Relaxed structures from a DFT study of these cases:
- MoOF4 adsorbed on a full inhibitor layer of acetic acid (bound by AcOH → C2H3O* + O* + ½ H2; 3.9 per nm²) on bare Mo(110)
- the reaction MoOF4 → MoOF3* + F* at a full inhibitor layer of acetic acid (bound by AcOH → C2H3O* + O* + ½ H2; 3.9 per nm²) on bare Mo(110)
- the reaction MoOF4 → MoF4* + O* at a full inhibitor layer of acetic acid (bound by AcOH → C2H3O* + O* + ½ H2; 3.9 per nm²) on bare Mo(110)
- the reaction [O]* + MoOF4 → F* + [O]MoOF3* at a full inhibitor layer of acetic acid (bound by AcOH → C2H3O* + O* + ½ H2; 3.9 per nm²) on bare Mo(110)
- MoOF4 adsorbed on a full inhibitor layer of acetic acid (bound by AcOH → C2H3O* + O* + ½ H2; 3.9 per nm²), less one molecule per cell, on bare Mo(110)

They can include metastable forms and reference structures, such as a clean host or a free molecule. Learned potentials proposed many of the starting structures, and made any amorphous part.

A slab (C12F4H18Mo89O13), relaxed in r2SCAN+rVV10 with the first 44 atoms held:
136
Lattice="12.9631 0 0 -6.1003 11.8623 0 0 0 25" pbc="T T F"
Mo 6.482 0 6
Mo 9.15 0.539 6
Mo 11.819 1.078 6
Mo 1.525 1.618 6
Mo 4.194 2.157 6
Mo 6.863 2.696 6
Mo 9.532 3.235 6
Mo -0.762 3.774 6
Mo 1.906 4.314 6
Mo 4.575 4.853 6
Mo 7.244 5.392 6
Mo -3.05 5.931 6
Mo -0.381 6.47 6
Mo 2.288 7.01 6
Mo 4.957 7.549 6
Mo 7.625 8.088 6
Mo -2.669 8.627 6
Mo 0 9.166 6
Mo 2.669 9.706 6
Mo 5.338 10.245 6
Mo -4.957 10.784 6
Mo -2.288 11.323 6
Mo 0 0 8.223
Mo 2.669 0.539 8.223
Mo 5.338 1.078 8.223
Mo 8.007 1.618 8.223
Mo 10.676 2.157 8.223
Mo 0.381 2.696 8.223
Mo 3.05 3.235 8.223
Mo 5.719 3.774 8.223
Mo 8.388 4.314 8.223
Mo -1.906 4.853 8.223
Mo 0.763 5.392 8.223
Mo 3.431 5.931 8.223
Mo 6.1 6.47 8.223
Mo 8.769 7.01 8.223
Mo -1.525 7.549 8.223
Mo 1.144 8.088 8.223
Mo 3.813 8.627 8.223
Mo 6.482 9.166 8.223
Mo -3.813 9.706 8.223
Mo -1.144 10.245 8.223
Mo 1.525 10.784 8.223
Mo 4.194 11.323 8.223
Mo 6.87 2.688 10.416
Mo 9.906 5.934 10.438
Mo 2.312 7.014 10.413
Mo 7.649 8.128 10.419
Mo 0.009 9.16 10.4
Mo 5.318 10.258 10.441
Mo 0.364 11.832 10.441
Mo 9.148 0.551 10.476
Mo 11.828 1.08 10.476
Mo 1.551 1.639 10.47
Mo 4.213 2.164 10.464
Mo 9.515 3.257 10.498
Mo -0.751 3.759 10.452
Mo 1.928 4.331 10.48
Mo 4.585 4.833 10.49
Mo 7.25 5.419 10.457
Mo -0.391 6.476 10.453
Mo 4.954 7.547 10.498
Mo -2.656 8.649 10.514
Mo 2.676 9.715 10.462
Mo -4.952 10.786 10.454
Mo -2.312 11.322 10.488
Mo 0.761 5.427 12.505
Mo 6.188 6.474 12.546
Mo 0.009 0.147 12.554
Mo 2.698 0.579 12.624
Mo 5.4 1.091 12.595
Mo 8.443 4.198 12.648
Mo -1.553 7.595 12.642
Mo 1.145 8.108 12.599
Mo 6.485 9.203 12.643
Mo 1.449 10.743 12.629
Mo 7.976 1.57 12.669
Mo 10.697 2.178 12.691
Mo 0.286 2.801 12.732
Mo 5.729 3.782 12.659
Mo -1.829 4.931 12.675
Mo 8.817 7.03 12.685
Mo 3.852 8.632 12.663
Mo 4.179 11.319 12.741
Mo 2.974 3.264 12.794
Mo 3.428 6.048 12.831
Mo -3.93 9.751 12.81
Mo -1.213 10.287 12.771
O 8.677 0.031 13.845
O 5.175 5.315 13.802
O 4.947 9.826 13.848
O 9.112 2.721 13.884
O -0.279 4.365 13.879
O 1.667 6.518 13.96
O 3.681 1.768 14.131
O 9.469 5.501 14.092
O 7.26 7.59 14.101
O -0.328 8.645 14.138
O 11.481 0.599 14.172
C 4.904 2.462 14.172
C -2.432 6.42 14.228
C 0.614 9.659 14.248
C -0.521 1.571 14.253
O 3.868 7.415 14.317
C 7.878 8.827 14.343
O -3.628 11.255 14.341
C -2.441 10.633 14.461
F 2.707 4.192 14.767
Mo 2.94 6.172 15.473
C 5.383 2.657 15.575
H 6.292 3.26 15.6
C -0.069 1.837 15.654
H 0.731 2.577 15.681
C -1.994 6.5 15.656
C 1.081 9.901 15.653
H 2.156 10.078 15.668
H -1.075 7.074 15.756
C 7.603 9.224 15.761
H -5.118 10.27 15.931
C -2.133 10.315 15.894
H 5.609 1.683 16.026
H -1.807 5.491 16.035
H 6.543 9.056 15.977
H -1.464 9.468 16.002
H 0.284 0.907 16.114
H 0.601 10.791 16.067
H -0.913 2.213 16.242
H 4.617 3.154 16.172
H -2.779 6.956 16.268
H 0.864 9.043 16.293
H -1.654 11.192 16.345
F 1.375 5.727 16.414
H -3.052 10.134 16.45
F 4.221 5.358 16.529
F 2.913 7.725 16.526
H 8.18 8.601 16.454

A slab (C12F4H18Mo89O13), relaxed in r2SCAN+rVV10 with the first 44 atoms held:
136
Lattice="12.9631 0 0 -6.1003 11.8623 0 0 0 25" pbc="T T F"
Mo 6.482 0 6
Mo 9.15 0.539 6
Mo 11.819 1.078 6
Mo 1.525 1.618 6
Mo 4.194 2.157 6
Mo 6.863 2.696 6
Mo 9.532 3.235 6
Mo -0.762 3.774 6
Mo 1.906 4.314 6
Mo 4.575 4.853 6
Mo 7.244 5.392 6
Mo -3.05 5.931 6
Mo -0.381 6.47 6
Mo 2.288 7.01 6
Mo 4.957 7.549 6
Mo 7.625 8.088 6
Mo -2.669 8.627 6
Mo 0 9.166 6
Mo 2.669 9.706 6
Mo 5.338 10.245 6
Mo -4.957 10.784 6
Mo -2.288 11.323 6
Mo 0 0 8.223
Mo 2.669 0.539 8.223
Mo 5.338 1.078 8.223
Mo 8.007 1.618 8.223
Mo 10.676 2.157 8.223
Mo 0.381 2.696 8.223
Mo 3.05 3.235 8.223
Mo 5.719 3.774 8.223
Mo 8.388 4.314 8.223
Mo -1.906 4.853 8.223
Mo 0.763 5.392 8.223
Mo 3.431 5.931 8.223
Mo 6.1 6.47 8.223
Mo 8.769 7.01 8.223
Mo -1.525 7.549 8.223
Mo 1.144 8.088 8.223
Mo 3.813 8.627 8.223
Mo 6.482 9.166 8.223
Mo -3.813 9.706 8.223
Mo -1.144 10.245 8.223
Mo 1.525 10.784 8.223
Mo 4.194 11.323 8.223
Mo 6.865 2.688 10.419
Mo 9.896 5.932 10.437
Mo 2.304 7 10.431
Mo 7.635 8.119 10.412
Mo 0.008 9.152 10.4
Mo 0.371 11.829 10.417
Mo 9.147 0.544 10.474
Mo 11.83 1.078 10.475
Mo 1.543 1.634 10.463
Mo 4.196 2.152 10.475
Mo 9.518 3.25 10.502
Mo -0.747 3.767 10.461
Mo 1.91 4.34 10.465
Mo 4.587 4.83 10.47
Mo 7.255 5.411 10.457
Mo -0.389 6.479 10.477
Mo 4.96 7.554 10.474
Mo -2.652 8.649 10.496
Mo 2.676 9.701 10.46
Mo 5.32 10.253 10.463
Mo -4.938 10.79 10.458
Mo -2.309 11.335 10.486
Mo 6.174 6.491 12.527
Mo 0.017 0.136 12.574
Mo 5.396 1.128 12.632
Mo 0.758 5.483 12.595
Mo -1.57 7.612 12.637
Mo 1.147 8.09 12.631
Mo 1.438 10.727 12.597
Mo 2.68 0.612 12.741
Mo 7.946 1.554 12.68
Mo 10.671 2.17 12.702
Mo 0.256 2.814 12.703
Mo 2.987 3.213 12.692
Mo 5.75 3.749 12.655
Mo 8.449 4.188 12.657
Mo -1.831 4.934 12.673
Mo 3.545 5.928 12.706
Mo 8.868 7.034 12.707
Mo 3.798 8.533 12.685
Mo 6.464 9.209 12.663
Mo -4.011 9.737 12.727
Mo -1.222 10.327 12.738
Mo 4.175 11.285 12.733
O 8.659 0.001 13.825
O 5.189 5.309 13.781
O 4.903 9.768 13.85
O 9.103 2.695 13.893
O -0.291 4.35 13.892
O 9.492 5.44 14.129
O 7.07 7.58 14.118
O -0.464 8.737 14.126
O 11.484 0.572 14.151
C -0.534 1.568 14.235
C 4.64 2.347 14.201
C -2.456 6.404 14.237
C 0.526 9.702 14.212
O 3.287 1.968 14.308
O 1.198 6.632 14.268
C 8.049 8.542 14.278
O -3.655 11.078 14.337
F 2.796 4.701 14.407
O 3.546 7.403 14.402
C -2.293 11.097 14.358
H 6.165 3.341 15.369
C 5.17 2.904 15.492
C -0.083 1.829 15.637
Mo 2.494 6.452 15.618
C 0.988 10.011 15.606
H 0.711 2.575 15.666
C -1.987 6.532 15.653
C 8.308 8.762 15.741
H 2.007 9.654 15.745
C -1.822 11.457 15.735
H -0.805 11.832 15.749
H -1.45 7.465 15.81
H 1.031 11.088 15.767
H 4.507 3.664 15.904
H -1.296 5.711 15.876
H -3.661 9.162 15.921
H 0.278 0.899 16.088
H 7.577 9.475 16.135
H 3.604 0.331 16.176
H 5.266 2.092 16.221
H -0.927 2.198 16.228
H -2.836 6.468 16.338
H 8.183 7.82 16.279
H 0.352 9.543 16.358
H -1.858 10.554 16.356
F 1.253 5.366 16.548
F 3.903 5.639 16.538
F 2.298 7.808 16.848

A slab (C12H18Mo88O12), relaxed in r2SCAN+rVV10 with the first 44 atoms held:
130
Lattice="12.9631 0 0 -6.1003 11.8623 0 0 0 25" pbc="T T F"
Mo 6.482 0 6
Mo 9.15 0.539 6
Mo 11.819 1.078 6
Mo 1.525 1.618 6
Mo 4.194 2.157 6
Mo 6.863 2.696 6
Mo 9.532 3.235 6
Mo -0.762 3.774 6
Mo 1.906 4.314 6
Mo 4.575 4.853 6
Mo 7.244 5.392 6
Mo -3.05 5.931 6
Mo -0.381 6.47 6
Mo 2.288 7.01 6
Mo 4.957 7.549 6
Mo 7.625 8.088 6
Mo -2.669 8.627 6
Mo 0 9.166 6
Mo 2.669 9.706 6
Mo 5.338 10.245 6
Mo -4.957 10.784 6
Mo -2.288 11.323 6
Mo 0 0 8.223
Mo 2.669 0.539 8.223
Mo 5.338 1.078 8.223
Mo 8.007 1.618 8.223
Mo 10.676 2.157 8.223
Mo 0.381 2.696 8.223
Mo 3.05 3.235 8.223
Mo 5.719 3.774 8.223
Mo 8.388 4.314 8.223
Mo -1.906 4.853 8.223
Mo 0.763 5.392 8.223
Mo 3.431 5.931 8.223
Mo 6.1 6.47 8.223
Mo 8.769 7.01 8.223
Mo -1.525 7.549 8.223
Mo 1.144 8.088 8.223
Mo 3.813 8.627 8.223
Mo 6.482 9.166 8.223
Mo -3.813 9.706 8.223
Mo -1.144 10.245 8.223
Mo 1.525 10.784 8.223
Mo 4.194 11.323 8.223
Mo 1.533 1.629 10.45
Mo 1.887 4.325 10.422
Mo 4.602 4.847 10.427
Mo 9.894 5.93 10.44
Mo 2.321 7 10.425
Mo 0.024 9.153 10.384
Mo 0.38 11.835 10.432
Mo 9.145 0.56 10.479
Mo 11.827 1.079 10.471
Mo 4.185 2.167 10.461
Mo 6.855 2.706 10.453
Mo 9.515 3.25 10.51
Mo -0.767 3.763 10.454
Mo 7.262 5.414 10.458
Mo -0.387 6.479 10.462
Mo 4.985 7.556 10.5
Mo 7.628 8.11 10.465
Mo -2.648 8.65 10.51
Mo 2.689 9.716 10.453
Mo 5.331 10.267 10.463
Mo -4.916 10.799 10.471
Mo -2.289 11.341 10.501
Mo 0.015 0.142 12.568
Mo 3.071 3.29 12.575
Mo 5.738 3.816 12.612
Mo 0.783 5.432 12.552
Mo 3.383 5.919 12.646
Mo -1.535 7.588 12.632
Mo 1.206 8.085 12.612
Mo 3.881 8.651 12.629
Mo 1.475 10.722 12.627
Mo 5.378 1.101 12.656
Mo 7.955 1.564 12.695
Mo 10.675 2.2 12.688
Mo 0.27 2.806 12.71
Mo 8.422 4.245 12.676
Mo -1.832 4.938 12.67
Mo 6.046 6.446 12.671
Mo 8.824 7.088 12.733
Mo 6.582 9.274 12.692
Mo -3.918 9.819 12.747
Mo -1.097 10.278 12.743
Mo 2.682 0.647 12.758
Mo 4.21 11.293 12.756
O 8.696 0.012 13.847
O 1.841 6.564 13.845
O 4.502 7.09 13.814
O 9.106 2.734 13.884
O -0.267 4.37 13.901
O 4.974 9.783 13.875
C 4.584 2.46 14.113
O 9.453 5.482 14.139
O 7.157 7.638 14.104
O -0.366 8.622 14.137
O 11.508 0.591 14.173
C -0.506 1.577 14.249
C -2.463 6.416 14.225
C 0.638 9.579 14.249
O 3.23 2.153 14.307
C 8.138 8.621 14.298
C -2.031 11.272 14.32
O -3.406 11.14 14.364
H 5.978 3.956 14.913
C 5.184 3.248 15.249
C -2.01 6.539 15.649
H 5.634 0.082 15.658
C -0.045 1.827 15.651
H 0.779 2.54 15.671
C 1.147 9.669 15.658
C -1.522 11.677 15.674
H 4.419 3.84 15.761
H -1.352 7.394 15.788
C 8.354 8.843 15.765
H 1.831 10.511 15.766
H -1.456 5.632 15.915
H 1.688 8.745 15.891
H 5.693 2.588 15.96
H -3.633 9.282 15.962
H 3.988 0.646 16.068
H 0.287 0.886 16.103
H 7.589 9.529 16.143
H -0.875 2.225 16.244
H -2.871 6.619 16.315
H 8.253 7.898 16.303
H 0.327 9.764 16.373
H -1.659 10.831 16.359

A slab (C12F4H18Mo89O13, net moment 1.1 μB), relaxed in r2SCAN+rVV10 with the first 44 atoms held:
136
Lattice="12.9631 0 0 -6.1003 11.8623 0 0 0 25" pbc="T T F"
Mo 6.482 0 6
Mo 9.15 0.539 6
Mo 11.819 1.078 6
Mo 1.525 1.618 6
Mo 4.194 2.157 6
Mo 6.863 2.696 6
Mo 9.532 3.235 6
Mo -0.762 3.774 6
Mo 1.906 4.314 6
Mo 4.575 4.853 6
Mo 7.244 5.392 6
Mo -3.05 5.931 6
Mo -0.381 6.47 6
Mo 2.288 7.01 6
Mo 4.957 7.549 6
Mo 7.625 8.088 6
Mo -2.669 8.627 6
Mo 0 9.166 6
Mo 2.669 9.706 6
Mo 5.338 10.245 6
Mo -4.957 10.784 6
Mo -2.288 11.323 6
Mo 0 0 8.223
Mo 2.669 0.539 8.223
Mo 5.338 1.078 8.223
Mo 8.007 1.618 8.223
Mo 10.676 2.157 8.223
Mo 0.381 2.696 8.223
Mo 3.05 3.235 8.223
Mo 5.719 3.774 8.223
Mo 8.388 4.314 8.223
Mo -1.906 4.853 8.223
Mo 0.763 5.392 8.223
Mo 3.431 5.931 8.223
Mo 6.1 6.47 8.223
Mo 8.769 7.01 8.223
Mo -1.525 7.549 8.223
Mo 1.144 8.088 8.223
Mo 3.813 8.627 8.223
Mo 6.482 9.166 8.223
Mo -3.813 9.706 8.223
Mo -1.144 10.245 8.223
Mo 1.525 10.784 8.223
Mo 4.194 11.323 8.223
Mo 6.867 2.685 10.417
Mo 9.898 5.932 10.437
Mo 2.305 6.998 10.438
Mo 7.635 8.117 10.412
Mo 0.008 9.153 10.402
Mo 0.37 11.828 10.416
Mo 9.147 0.545 10.474
Mo 11.829 1.077 10.476
Mo 1.542 1.634 10.464
Mo 4.196 2.149 10.471
Mo 9.52 3.251 10.502
Mo -0.744 3.77 10.461
Mo 1.914 4.34 10.467
Mo 4.589 4.822 10.464
Mo 7.257 5.407 10.456
Mo -0.385 6.48 10.484
Mo 4.956 7.551 10.478
Mo -2.651 8.65 10.495
Mo 2.675 9.701 10.46
Mo 5.32 10.255 10.462
Mo -4.941 10.787 10.457
Mo -2.31 11.335 10.482
Mo 6.177 6.481 12.525
Mo 0.014 0.137 12.575
Mo 5.392 1.13 12.629
Mo 5.74 3.748 12.645
Mo 0.768 5.488 12.616
Mo -1.575 7.617 12.639
Mo 1.141 8.098 12.64
Mo 1.437 10.731 12.597
Mo 2.679 0.607 12.738
Mo 7.945 1.557 12.678
Mo 10.674 2.175 12.703
Mo 0.256 2.814 12.699
Mo 2.987 3.215 12.694
Mo 8.452 4.191 12.654
Mo -1.818 4.932 12.676
Mo 3.551 5.931 12.724
Mo 8.873 7.029 12.702
Mo 3.791 8.554 12.676
Mo 6.457 9.201 12.664
Mo -4.015 9.733 12.722
Mo -1.23 10.334 12.737
Mo 4.168 11.277 12.737
O 8.657 0.007 13.826
O 5.209 5.294 13.788
O 9.102 2.696 13.889
O -0.281 4.347 13.899
O 4.903 9.768 13.858
O 11.475 0.576 14.146
O 9.501 5.437 14.126
O 7.057 7.583 14.114
O -0.481 8.755 14.124
C -0.537 1.568 14.232
C 4.633 2.34 14.203
C -2.449 6.403 14.237
C 0.516 9.713 14.213
O 3.28 1.958 14.305
O 1.153 6.66 14.294
O 3.566 7.326 14.297
C 8.046 8.534 14.274
O -3.669 11.071 14.335
F 2.744 4.682 14.377
C -2.309 11.092 14.359
H 6.166 3.299 15.385
C 5.156 2.897 15.496
C -0.09 1.828 15.635
C 0.973 10.023 15.607
H 0.706 2.573 15.667
C -1.986 6.533 15.654
Mo 2.428 6.461 15.655
C 8.306 8.755 15.736
H 1.997 9.682 15.745
C -1.839 11.45 15.736
H -1.439 7.46 15.81
H 0.997 11.1 15.774
H -0.83 11.843 15.751
H 4.51 3.683 15.884
H -1.302 5.709 15.887
H -3.657 9.14 15.916
H 0.268 0.898 16.087
H 7.585 9.48 16.127
H 3.575 0.308 16.186
H 5.208 2.093 16.238
H -0.935 2.199 16.224
H -2.837 6.481 16.335
H 8.166 7.818 16.278
H 0.347 9.539 16.358
H -1.857 10.541 16.35
F 3.821 5.589 16.526
F 1.126 5.521 16.676
F 2.391 7.887 16.838

A slab (C12F4H18Mo89O13), relaxed in r2SCAN+rVV10 with the first 44 atoms held:
136
Lattice="12.9631 0 0 -6.1003 11.8623 0 0 0 25" pbc="T T F"
Mo 6.482 0 6
Mo 9.15 0.539 6
Mo 11.819 1.078 6
Mo 1.525 1.618 6
Mo 4.194 2.157 6
Mo 6.863 2.696 6
Mo 9.532 3.235 6
Mo -0.762 3.774 6
Mo 1.906 4.314 6
Mo 4.575 4.853 6
Mo 7.244 5.392 6
Mo -3.05 5.931 6
Mo -0.381 6.47 6
Mo 2.288 7.01 6
Mo 4.957 7.549 6
Mo 7.625 8.088 6
Mo -2.669 8.627 6
Mo 0 9.166 6
Mo 2.669 9.706 6
Mo 5.338 10.245 6
Mo -4.957 10.784 6
Mo -2.288 11.323 6
Mo 0 0 8.223
Mo 2.669 0.539 8.223
Mo 5.338 1.078 8.223
Mo 8.007 1.618 8.223
Mo 10.676 2.157 8.223
Mo 0.381 2.696 8.223
Mo 3.05 3.235 8.223
Mo 5.719 3.774 8.223
Mo 8.388 4.314 8.223
Mo -1.906 4.853 8.223
Mo 0.763 5.392 8.223
Mo 3.431 5.931 8.223
Mo 6.1 6.47 8.223
Mo 8.769 7.01 8.223
Mo -1.525 7.549 8.223
Mo 1.144 8.088 8.223
Mo 3.813 8.627 8.223
Mo 6.482 9.166 8.223
Mo -3.813 9.706 8.223
Mo -1.144 10.245 8.223
Mo 1.525 10.784 8.223
Mo 4.194 11.323 8.223
Mo 11.828 1.066 10.442
Mo 1.523 1.623 10.44
Mo 1.873 4.326 10.411
Mo 4.603 4.855 10.431
Mo 2.316 7.003 10.42
Mo 7.62 8.103 10.429
Mo 0.017 9.157 10.385
Mo 5.335 10.259 10.441
Mo -4.915 10.79 10.448
Mo 9.15 0.546 10.463
Mo 4.171 2.165 10.462
Mo 6.857 2.695 10.517
Mo 9.517 3.242 10.534
Mo -0.777 3.761 10.458
Mo 7.275 5.409 10.476
Mo 9.897 5.92 10.456
Mo -0.394 6.489 10.451
Mo 4.986 7.552 10.489
Mo -2.658 8.64 10.509
Mo 2.693 9.719 10.451
Mo -2.28 11.352 10.506
Mo 0.381 11.854 10.474
Mo 0.021 0.111 12.519
Mo 3.041 3.289 12.537
Mo 0.762 5.426 12.539
Mo 10.691 2.138 12.632
Mo 5.677 3.835 12.575
Mo 3.358 5.927 12.631
Mo -1.516 7.532 12.59
Mo 1.194 8.083 12.613
Mo 3.872 8.636 12.616
Mo 6.546 9.284 12.648
Mo 1.533 10.679 12.608
Mo 2.684 0.591 12.721
Mo 0.229 2.797 12.729
Mo -1.9 4.988 12.708
Mo 6.074 6.441 12.674
Mo 8.775 7.11 12.741
Mo -3.899 9.781 12.745
Mo 5.362 1.098 12.813
Mo 7.977 1.57 12.753
Mo 8.393 4.332 12.825
Mo -1.114 10.287 12.757
Mo 4.252 11.321 12.757
O 1.834 6.566 13.833
O 4.503 7.075 13.79
O 2.657 11.807 13.838
O -0.299 4.379 13.878
O 4.963 9.769 13.853
O 9.228 2.626 14.049
O 7.126 7.652 14.09
O -0.392 8.617 14.086
O 11.657 0.437 14.243
O 2.996 2.083 14.229
C 4.334 2.49 14.161
C 0.578 9.613 14.227
C -0.451 1.489 14.263
C -2.9 6.356 14.275
C 8.047 8.681 14.303
O -3.471 11.123 14.342
F 6.704 1.314 14.4
O 9.786 4.979 14.369
C -2.092 11.232 14.357
F 7.399 4.133 14.806
H 5.306 4.068 15.323
C 4.755 3.136 15.46
C 0.2 1.676 15.601
H 0.831 2.565 15.618
C -2.341 6.854 15.581
H -2.138 7.922 15.552
C 1.033 9.75 15.647
C -1.656 11.618 15.741
H 5.491 0.041 15.8
H 0.824 0.801 15.817
H -1.416 6.321 15.825
C 8.116 8.973 15.771
H 1.597 10.673 15.784
Mo 8.907 3.314 15.892
H 1.686 8.904 15.888
H 5.397 2.471 16.042
H 3.851 3.365 16.03
H -3.992 9.591 16.028
H 3.814 0.566 16.117
H 7.204 9.508 16.059
H 8.143 8.038 16.333
H 0.189 9.724 16.339
H -0.569 1.772 16.367
F 10.709 3.176 16.381
H -3.058 6.643 16.377
H -1.823 10.756 16.399
O 8.16 2.061 16.679
F 8.701 4.812 17.01

A slab (C12F4H18Mo89O13, net moment 1 μB), relaxed in r2SCAN+rVV10 with the first 44 atoms held:
136
Lattice="12.9631 0 0 -6.1003 11.8623 0 0 0 25" pbc="T T F"
Mo 6.482 0 6
Mo 9.15 0.539 6
Mo 11.819 1.078 6
Mo 1.525 1.618 6
Mo 4.194 2.157 6
Mo 6.863 2.696 6
Mo 9.532 3.235 6
Mo -0.762 3.774 6
Mo 1.906 4.314 6
Mo 4.575 4.853 6
Mo 7.244 5.392 6
Mo -3.05 5.931 6
Mo -0.381 6.47 6
Mo 2.288 7.01 6
Mo 4.957 7.549 6
Mo 7.625 8.088 6
Mo -2.669 8.627 6
Mo 0 9.166 6
Mo 2.669 9.706 6
Mo 5.338 10.245 6
Mo -4.957 10.784 6
Mo -2.288 11.323 6
Mo 0 0 8.223
Mo 2.669 0.539 8.223
Mo 5.338 1.078 8.223
Mo 8.007 1.618 8.223
Mo 10.676 2.157 8.223
Mo 0.381 2.696 8.223
Mo 3.05 3.235 8.223
Mo 5.719 3.774 8.223
Mo 8.388 4.314 8.223
Mo -1.906 4.853 8.223
Mo 0.763 5.392 8.223
Mo 3.431 5.931 8.223
Mo 6.1 6.47 8.223
Mo 8.769 7.01 8.223
Mo -1.525 7.549 8.223
Mo 1.144 8.088 8.223
Mo 3.813 8.627 8.223
Mo 6.482 9.166 8.223
Mo -3.813 9.706 8.223
Mo -1.144 10.245 8.223
Mo 1.525 10.784 8.223
Mo 4.194 11.323 8.223
Mo 11.831 1.065 10.441
Mo 1.524 1.624 10.441
Mo 1.873 4.326 10.411
Mo 4.602 4.855 10.431
Mo 2.315 7.003 10.419
Mo 7.619 8.103 10.429
Mo 0.016 9.158 10.385
Mo 5.335 10.259 10.441
Mo -4.915 10.79 10.449
Mo 9.151 0.547 10.463
Mo 4.171 2.166 10.463
Mo 6.857 2.697 10.516
Mo 9.519 3.24 10.53
Mo -0.776 3.76 10.459
Mo 7.274 5.41 10.473
Mo 9.895 5.919 10.458
Mo -0.395 6.489 10.451
Mo 4.985 7.553 10.489
Mo -2.658 8.64 10.508
Mo 2.693 9.72 10.451
Mo -2.28 11.353 10.506
Mo 0.379 11.853 10.472
Mo 0.022 0.112 12.521
Mo 3.044 3.291 12.539
Mo 0.762 5.428 12.539
Mo 10.682 2.147 12.64
Mo 5.68 3.834 12.58
Mo 3.357 5.927 12.631
Mo -1.517 7.534 12.59
Mo 1.194 8.085 12.613
Mo 3.872 8.637 12.615
Mo 6.546 9.284 12.648
Mo 1.532 10.682 12.607
Mo 2.681 0.592 12.721
Mo 7.97 1.574 12.747
Mo 0.225 2.799 12.73
Mo -1.9 4.99 12.712
Mo 6.074 6.44 12.671
Mo 8.775 7.108 12.741
Mo -3.899 9.781 12.744
Mo 5.36 1.1 12.813
Mo 8.398 4.323 12.835
Mo -1.116 10.288 12.758
Mo 4.252 11.323 12.756
O 1.834 6.568 13.833
O 4.503 7.077 13.788
O 2.658 11.812 13.833
O -0.297 4.382 13.877
O 4.963 9.771 13.851
O 9.215 2.64 14.018
O 7.125 7.65 14.087
O -0.392 8.619 14.086
O 11.655 0.44 14.239
O 2.993 2.081 14.229
C 4.331 2.485 14.167
C 0.578 9.615 14.228
C -0.456 1.495 14.263
C -2.903 6.355 14.277
C 8.048 8.678 14.302
O -3.475 11.122 14.342
F 6.704 1.317 14.398
O 9.784 4.981 14.37
C -2.096 11.229 14.358
F 7.368 4.18 14.788
H 5.285 4.064 15.345
C 4.75 3.122 15.472
C 0.183 1.694 15.603
H 0.85 2.555 15.604
C -2.34 6.852 15.581
H -2.142 7.92 15.555
C 1.033 9.754 15.648
C -1.659 11.613 15.742
H 5.487 0.039 15.8
H -1.413 6.32 15.82
C 8.119 8.966 15.771
H 1.594 10.678 15.785
H 0.764 0.8 15.856
Mo 8.85 3.329 15.92
H 1.689 8.91 15.888
H 5.405 2.459 16.042
H 3.845 3.329 16.049
H -3.989 9.582 16.028
H 3.809 0.558 16.12
H 7.207 9.5 16.061
H 8.146 8.028 16.33
H 0.19 9.724 16.34
H -0.596 1.849 16.351
F 10.67 3.19 16.384
H -3.053 6.632 16.379
H -1.823 10.749 16.398
O 8.108 2.074 16.709
F 8.685 4.85 17.027
